DFT results

Sr₅Ca [Pmmn] by DFT-PBEsol => average volume per atom 49.8 Å³ per atom
InAl4BP6 [Cm] by DFT-PBEsol => theoretical band gap 0.69 eV
RhPt (110) [I4₁/amd], 9.5 Å thin film by HSE12s => DOS near E_F (about ±0.2 eV) 0.959 states/eV per atom
TaMo₃ (001) [P4/nmm], 12.7 Å thin film by DFT-PBEsol => DOS near E_F (about ±0.2 eV) 1.300 states/eV per atom
HfZrGa₂ (110) [I4₁md], 6.8 Å thin film by DFT (LDA) (remark: doubtful: it includes the strain energy of another functional's geometry) => surface energy per unit area 1.94 J/m2
BaBi₂O₄ [R3̄m] by rVV10 => average volume per atom 20.9 Å³ per atom
TiSnSe₂Te₂ [P2/m], ultrathin sheet, 1 layer thick by HSE03+SOC (remark: doubtful: the k-mesh, or the interpolation on it, may be too coarse) => DOS near E_F (about ±0.2 eV) 0.201 states/eV per atom
cotunnite (PbCl2) [Pnma], (110) surface, 7.2 Å film by DFT (LDA) => ionization energy 6.76 eV
perovskite NaFeF₃ by DFT-PBEsol => total magnetic moment per atom 0.80 μB per atom
Cu₂P (111) [Fm3̄m], 12.5 Å thin film by DFT (LDA) (remark: doubtful: it includes the strain energy of another functional's geometry) => surface energy per unit area 0.91 J/m2
Cd₇S₆Se [P1], In substitutional on Cd (In_Cd) (site 4 of 7), substitution level 1/14 by DFT (r2SCAN) => substitution energy E_sub 0.96 eV
GaAlSeS [P3̄m1], ultrathin sheet, layer count 4 by r²SCAN+D3(BJ) => cleavage energy E_cl 0.27 J/m2
Fe₄Si₃Ge₅ [C2] by PET-OMat-S (machine-learned potential) => v_t (polycrystal) 3.257 km s⁻¹, θ_D from the mean sound velocity 427.5 K
Rb₂LiVBr₆ [P3̄m1], neutral Br monovacancy (v_Br), cell size N_atoms = 30 by hybrid DFT (HSE06) => total spin magnetic moment of the cell 7 μ_B, maximum local spin moment 2.579 μ_B
AgZnGaS₃ (010) [Cm], 5.7 Å thin film by DFT (r2SCAN) => surface energy per unit area 0.47 J/m2
HfNb₂IrO₈ (010) [Cmmm], 10.2 Å thin film by HSEsol (remark: doubtful: the run may have ended in a false, metastable or unconverged electronic or spin state) => theoretical band gap 0.00 eV
MgFe3C [R-3m], P substituting for C, 1 in 7 by hybrid DFT (HSE06) => total spin magnetic moment of the cell 54.28 μ_B, maximum local spin moment 2.734 μ_B
Ni₂AuCu (100) [I4̄m2], 5.5 Å thin film by DFT-PBEsol => surface energy per unit area 2.03 J/m2
Li2SiO3 [Cmc21], (110) surface, 9.3 Å film by DFT-PBEsol => ionization energy 5.79 eV
TaVCuPtPd₁₂ [Immm] by hybrid DFT (HSE06) => DOS near E_F (about ±0.4 eV) 0.451 states/eV per atom, enthalpy of mixing ΔH_mix from the I4/mmm end members V₂CuPtPd₁₂ and Ta₂CuPtPd₁₂ -0.610 meV per atom
CsNa₂H₂F (010) [Immm], 9.2 Å thin film by HISS+SOC (remark: doubtful: it includes the strain energy of another functional's geometry) => surface energy per unit area 0.21 J/m2
TiRuAl₂ [F4̄3m], neutral Ti on the Ru site (Ti_Ru), cell size N_atoms = 32 by DFT (r2SCAN) => average outward relaxation of the first-neighbor shell around the defect 0.037 Å, maximum change in position of a host atom 0.056 Å
VRuCoNi [Pmmm] by SCAN (remark: doubtful: it includes the strain energy of another functional's geometry) => enthalpy of formation -0.20 eV per atom
Mg3Al2Se6 [R3], neutral Al interstitial, 33-atom cell by DFT (LDA) (remark: doubtful) => total spin magnetic moment of the cell 0.333 μ_B, maximum local spin moment 0.156 μ_B